Al$_3$Ga$_2$InAsP$_5$ in Cm, No. 8 by PET-OMat-S (machine-learned potential) → enthalpy of formation -0.45 eV atom⁻¹
BN in P-6m2, No. 187 by LDA → enthalpy of formation -1.54 eV atom⁻¹; vs experiment: BN (phase not stated): formation enthalpy = -60.1 kcal/mol (298 K, mean of calorimetric and equilibrium measurements)
Cu$_3$Li$_2$NaCl$_6$ in P31m, No. 157 by PBE → enthalpy of formation -1.12 eV atom⁻¹
CdMgZn2Se4 in P-42m by r²SCAN+D3(BJ) (remark: doubtful: it includes the strain energy of another functional's geometry) → enthalpy of formation -0.94 eV atom⁻¹
SnSi$_5$ in Imm2, No. 44 by LDA (remark: doubtful: it includes the strain energy of another functional's geometry) → enthalpy of formation 0.07 eV atom⁻¹
Zr$_2$Hf$_4$Se$_7$S$_5$, two-dimensional structure by PET-MAD-S 1.6 (machine-learned potential) → enthalpy of formation -1.65 eV atom⁻¹
VNb$_2$HfC$_4$ in R3m, No. 160 by PBE → enthalpy of formation -0.64 eV atom⁻¹
Pd$_2$PtIrSi$_4$ in Pm, No. 6 by r²SCAN+SOC (remark: doubtful: it includes the strain energy of another functional's geometry) → enthalpy of formation -0.64 eV atom⁻¹